formula	symmetry	system	functional	remark	result
monoclinic HfO2	-	O vacancy (V_{O}), charge -1, spin 1/2, on the O site with 4 Hf at a mean 2.20 Å, about C1 symmetry, nucleus: O with 4 Hf at 2.12 to 2.24 Å, 3.91 Å from the atom with the most spin	HSE06	-	isotropic hyperfine parameter a for ¹⁷O -4.35 MHz; uniaxial hyperfine constant b of the oxygen-17 nucleus (A∥ = a + 2b) -4.00 MHz; ¹⁷O quadrupole coupling constant -1.46 MHz; EFG asymmetry parameter η 0.11; ∫(ρ↑ − ρ↓) dV over the atom's Voronoi cell 0.056 electrons; s-orbital spin population in the atom's PAW sphere 0.001 electrons
alpha-quartz SiO2	-	P-on-O substitution (P_{O}), charge +1, spin 1, about C1 symmetry, nucleus: O with 2 Si at 1.59 to 1.62 Å, 3.09 Å from the atom with the most spin	DD-PBE0 on HSE06 geometries	the ground state is unsure	isotropic hyperfine parameter a for ¹⁷O -3.90 MHz; uniaxial hyperfine constant b of the oxygen-17 nucleus (A∥ = a + 2b) -2.63 MHz; ¹⁷O quadrupole coupling constant -5.47 MHz; ∫(ρ↑ − ρ↓) dV over the atom's Voronoi cell 0.033 electrons
sapphire (Al2O3)	-	Al vacancy (V_{Al}), charge +3, spin 2, about C1 symmetry, nucleus: O with 1 O at 1.49 Å and 2 Al at 2.08 to 2.15 Å, 2.67 Å from the atom with the most spin	HSE06	a lower, rearranged state exists; the state is in doubt; the ground state is unsure	isotropic hyperfine parameter a for ¹⁷O -5.04 MHz; uniaxial hyperfine constant b of the oxygen-17 nucleus (A∥ = a + 2b) 1.75 MHz; ¹⁷O quadrupole coupling constant -20.7 MHz; EFG asymmetry parameter η 0.21; ∫(ρ↑ − ρ↓) dV over the atom's Voronoi cell 0.074 electrons; s-orbital spin population in the atom's PAW sphere 0.003 electrons
InGaZnO4	P2/m	Mn-on-Ga substitution (Mn_{Ga}), Ga and Zn ordered in rows, charge +2, spin 1, about Cs symmetry, nucleus: O with 1 Mn at 1.67 Å and 2 Zn at 2.12 Å, 1.67 Å from the atom with the most spin	PBEsol on HSE06 geometries	-	isotropic hyperfine parameter a for ¹⁷O -2.87 MHz; uniaxial hyperfine constant b of the oxygen-17 nucleus (A∥ = a + 2b) -11.7 MHz; ¹⁷O quadrupole coupling constant 6.06 MHz; ∫(ρ↑ − ρ↓) dV over the atom's Voronoi cell 0.071 electrons
bixbyite In2O3	Ia-3	Ge on In's site next to interstitial F, charge +1, spin 1/2, on the In site with 6 O at a mean 2.18 Å, about C1 symmetry, nucleus: O with 1 Ge at 2.00 Å and 3 In at 2.21 to 2.28 Å, 2.38 Å from the atom with the most spin	r2SCAN on HSE06 geometries	a lower, rearranged state exists; in a test radical the isotropic part was over 25% off the all-electron value	isotropic hyperfine parameter a for ¹⁷O -33.2 MHz; uniaxial hyperfine constant b of the oxygen-17 nucleus (A∥ = a + 2b) -27.1 MHz
HfSiO4	I4_1/amd	Al-on-Si substitution (Al_{Si}), charge 0, spin 1/2, about Cs symmetry, nucleus: O with 1 Si at 1.63 Å and 2 Hf at 2.11 to 2.30 Å, 2.79 Å from the atom with the most spin, mean of 2 alike	PBEsol on HSE06 geometries	a lower, rearranged state exists	isotropic hyperfine parameter a for ¹⁷O -2.23 MHz; uniaxial hyperfine constant b of the oxygen-17 nucleus (A∥ = a + 2b) -6.36 MHz; ¹⁷O quadrupole coupling constant 2.29 MHz; ∫(ρ↑ − ρ↓) dV over the atom's Voronoi cell 0.039 electrons
rutile SnO2	P42/mnm	vacancy of Sn, charge -2, spin 1, about Ci symmetry, nucleus: O with 3 Sn at 2.07 to 2.08 Å, 2.63 Å from the atom with the most spin, mean of 2 alike	r2SCAN on HSE06 geometries	this charge is never the stable one; in a test radical the isotropic part was over 25% off the all-electron value	isotropic hyperfine parameter a for ¹⁷O -7.59 MHz; uniaxial hyperfine constant b of the oxygen-17 nucleus (A∥ = a + 2b) -7.09 MHz
wurtzite ZnO	-	complex formed by a N-on-O substitution and a Zn vacancy (N_{O}–V_{Zn}), charge +1, spin 1, about C1 symmetry, nucleus: O with 4 Zn at 1.94 to 1.98 Å, 3.34 Å from the atom with the most spin	r2SCAN on HSE06 geometries	in a test radical the isotropic part was over 25% off the all-electron value	isotropic hyperfine parameter a for ¹⁷O -4.68 MHz; uniaxial hyperfine constant b of the oxygen-17 nucleus (A∥ = a + 2b) -1.54 MHz
monoclinic ZrO2	P21/c	interstitial C, charge +3, spin 1/2, about C1 symmetry, nucleus: O with 1 C at 1.35 Å and 3 Zr at 2.21 to 2.35 Å, 1.35 Å from the atom with the most spin	HSE06	this charge is never the stable one	isotropic hyperfine parameter a for ¹⁷O -35.5 MHz; uniaxial hyperfine constant b of the oxygen-17 nucleus (A∥ = a + 2b) -18.2 MHz; ¹⁷O quadrupole coupling constant -7.59 MHz; EFG asymmetry parameter η 0.30; ∫(ρ↑ − ρ↓) dV over the atom's Voronoi cell 0.099 electrons; s-orbital spin population in the atom's PAW sphere 0.004 electrons
ordered Hf0.5Zr0.5O2	Pc	complex formed by a native O interstitial and a native O interstitial (O_{i}–O_{i}), polar orthorhombic phase, Hf and Zr in alternate (001) planes, charge +1, spin 1/2, about C1 symmetry, nucleus: O with 2 Zr at 2.07 to 2.18 Å and 1 Hf at 2.08 Å, 2.64 Å from the atom with the most spin	DD-PBE0 on HSE06 geometries	this charge is never the stable one	isotropic hyperfine parameter a for ¹⁷O -4.93 MHz; uniaxial hyperfine constant b of the oxygen-17 nucleus (A∥ = a + 2b) -3.86 MHz; ¹⁷O quadrupole coupling constant 2.22 MHz; ∫(ρ↑ − ρ↓) dV over the atom's Voronoi cell 0.021 electrons
monoclinic Ga2O3	-	complex formed by a C-on-O substitution and a C-on-O substitution (C_{O}–C_{O}), charge -1, spin 1/2, on the O site with 3 Ga at a mean 1.87 Å and the O site with 3 Ga at a mean 1.87 Å, about C2h symmetry, nucleus: O with 3 Ga at 1.85 to 1.94 Å, 3.39 Å from the atom with the most spin, mean of 4 alike	r2SCAN on HSE06 geometries	in a test radical the isotropic part was over 25% off the all-electron value	isotropic hyperfine parameter a for ¹⁷O -2.74 MHz; uniaxial hyperfine constant b of the oxygen-17 nucleus (A∥ = a + 2b) -1.58 MHz